InN₇Sc₅Y [#8], +2% isotropic strain within the (001) plane | GLLB-SC | computed bandgap energy 1.81 eV
Al₇Cu₂Ru₅ [#123], +2.4% isotropic strain within the (001) plane | DFT (PBE) | computed bandgap energy 0.00 eV